Calculated properties

Formula & Symmetry & System & Method & Result \\
\hline
orthorhombic Ti$_{5}$Ge$_{2}$Bi & Fmmm, #69 & point defect As$_{\mathrm{Ge}}$, 1 of 8 replaced & r2SCAN+SOC & density of states within about 0.4 eV of the Fermi energy 0.924 states/eV per atom \\
orthorhombic Y$_{3}$GeC & Cmcm, #63 & point defect N$_{\mathrm{i}}^{0}$, calculated in a cell of 30 atoms & DFT-PBEsol & density of states within about 0.4 eV of the Fermi energy 0.602 states/eV per atom \\
RbMnP & P4/nmm & neutral Mn vacancy, 24-atom cell & hybrid DFT (HSE06) & density of states within about 0.4 eV of the Fermi energy 0.336 states/eV per atom; spin polarization around the Fermi energy 26.30 % \\
V3B2 & P4/mbm & Br substituting for B, 1 in 12 & HSE12s & density of states within about 0.4 eV of the Fermi energy 0.254 states/eV per atom \\